Relaxed structures from a DFT study of the reaction RhCl(CO)2* → Rh(CO)2* + Cl* on Si-terminated MnP-type RhSi(011) (axes b < a < c) precovered with 3.8 N(CH3)2 per nm²

They can include metastable forms and reference structures, such as a clean host or a free molecule. Learned potentials proposed many of the starting structures, and made any amorphous part.

A slab (C12H36N6Rh48Si48), relaxed in rev-vdW-DF2 with the first 48 atoms held:
150
Lattice="13.2151 0 0 -5.5688 11.9845 0 0 0 25" pbc="T T F"
Si 12.645 1.027 6
Si 5.431 1.414 6
Si 7.949 4.023 6
Si 0.735 4.41 6
Si 3.253 7.019 6
Si 9.255 7.406 6
Si -1.443 10.016 6
Si 4.559 10.403 6
Rh 10.353 0.718 6.726
Rh 1.421 2.201 6.726
Rh 5.657 3.714 6.726
Rh 9.94 5.197 6.726
Rh 0.961 6.71 6.726
Rh 5.244 8.194 6.726
Rh -3.735 9.707 6.726
Rh 0.548 11.19 6.726
Rh 3.475 0.243 6.992
Rh 7.711 1.756 6.992
Rh -1.221 3.239 6.992
Rh 3.015 4.752 6.992
Rh 7.298 6.235 6.992
Rh -1.681 7.748 6.992
Rh 2.602 9.231 6.992
Rh 6.838 10.744 6.992
Si 3.701 2.543 7.718
Si 9.702 2.93 7.718
Si -0.995 5.539 7.718
Si 5.006 5.926 7.718
Si 7.524 8.535 7.718
Si 0.31 8.922 7.718
Si 2.828 11.531 7.718
Si -4.386 11.918 7.718
Si 0.161 2.173 8.795
Si 6.162 2.559 8.795
Si 8.68 5.169 8.795
Si 1.466 5.556 8.795
Si 3.984 8.165 8.795
Si -3.23 8.552 8.795
Si -0.712 11.161 8.795
Si 5.289 11.548 8.795
Rh 6.848 0.35 9.521
Rh 11.084 1.863 9.521
Rh 2.152 3.346 9.521
Rh 6.388 4.859 9.521
Rh -2.544 6.343 9.521
Rh 1.692 7.856 9.521
Rh 5.975 9.339 9.521
Rh -3.004 10.852 9.521
Rh 4.237 1.389 9.72
Rh 8.43 2.927 9.718
Rh -0.456 4.392 9.704
Rh 3.737 5.929 9.712
Rh 8.05 7.381 9.717
Rh -0.957 8.916 9.72
Rh 3.364 10.381 9.715
Rh 7.563 11.922 9.71
Si 10.454 4.078 10.439
Si 8.243 9.701 10.448
Si 9.107 0.711 10.48
Si 1.945 1.089 10.479
Si 4.412 3.721 10.458
Si -0.258 6.708 10.482
Si 5.752 7.065 10.487
Si 1.081 10.059 10.466
Si 5.658 0.407 11.709
Si 11.644 0.809 11.711
Si 0.981 3.425 11.709
Si 6.953 3.804 11.714
Si 9.432 6.448 11.677
Si 2.268 6.801 11.718
Si 4.761 9.402 11.722
Si -2.4 9.771 11.671
Rh 3.299 0.166 12.229
Rh 7.715 1.574 12.212
Rh -1.371 3.166 12.153
Rh 3.033 4.572 12.204
Rh 7.124 6.161 12.214
Rh -1.673 7.548 12.223
Rh 2.435 9.146 12.213
Rh 6.817 10.57 12.172
Rh 0.689 1.155 12.434
Rh 4.998 2.6 12.396
Rh 9.219 4.137 12.419
Rh 0.32 5.604 12.449
Rh 8.812 8.619 12.438
Rh -0.166 10.119 12.414
Rh 4.531 7.122 12.473
Rh 4.115 11.605 12.455
Si -1.978 5.303 13.027
Si -4.185 10.937 13.027
Si 9.908 1.942 13.269
Si 2.736 2.345 13.293
Si 5.202 4.894 13.319
Si 0.534 7.949 13.3
Si 6.529 8.303 13.288
Si 1.83 11.273 13.319
H 6.03 2.607 14.792
H -0.556 11.022 14.821
H 11.669 0.418 14.914
N 10.33 2.041 14.962
N 2.491 2.477 15.015
H 2.344 4.575 14.954
N 5.527 4.645 15.014
N 0.693 7.793 15.03
H 2.7 8.385 14.989
N 6.493 8.656 14.998
H 4.566 9.495 14.98
N 1.493 11.476 15.018
H 8.481 8.005 15.239
H 9.098 3.72 15.266
H -1.293 7.176 15.339
H 2.629 0.409 15.375
H 9.034 0.026 15.494
H 5.158 6.648 15.513
C 11.409 1.274 15.555
C 5.857 3.354 15.587
C 0.184 11.261 15.604
H 12.322 1.892 15.682
C 9.943 3.197 15.743
C 2.178 3.741 15.655
C 1.959 7.997 15.703
C 5.405 9.334 15.673
H 10.775 3.927 15.845
C 7.715 8.592 15.772
C 2.393 1.34 15.91
C -0.356 7.299 15.9
H 1.117 3.772 15.981
C 5.403 5.697 16.002
H 8.136 9.604 15.963
C 2.503 11.839 15.991
H 5.41 0.187 16.133
H 2.348 7.046 16.121
H 5.728 10.323 16.051
H 5.046 2.979 16.242
H 6.78 3.427 16.196
H 1.377 1.248 16.342
H -0.085 6.322 16.35
H 0.198 10.428 16.333
H 7.794 0.783 16.53
H 1.86 8.716 16.539
H 5.04 8.749 16.542
H 11.117 0.893 16.554
H 2.809 3.897 16.552
H 6.349 5.829 16.564
H 4.607 5.461 16.737
H -0.54 8.01 16.728
H 2.629 11.037 16.746
H 3.105 1.445 16.752
H 9.634 2.889 16.76
H 7.531 8.111 16.752
